- amorphous InGaZnO4 (cooled at 3 K/ps), O atom (bonded to 1 In, 1 Ga and 1 Zn; 2.74 Å from the defect) at an O vacancy (charge 0; the missing O was bonded to 2 Ga and 1 Zn; nearest metals Ga at 1.4 Å, Zn at 1.4 Å, Ga at 2.1 Å, Zn at 3.5 Å and Zn at 3.6 Å): r2SCAN (remark: such values missed their lab check; a learned potential made the glass) ¹⁷O quadrupole coupling constant (C_Q) 5.39 MHz, electric field gradient asymmetry parameter 0.04